Simulation summary

Task: estimate the PBEsol on r2SCAN geometries result for migration of the Zn interstitial in cubic niobium (Nb) (Im-3m) (remark: the same calculation in r2SCAN missed its lab check).
Answer: highest transition-state energy, with the substitutional dopant as the zero of energy 3.29 eV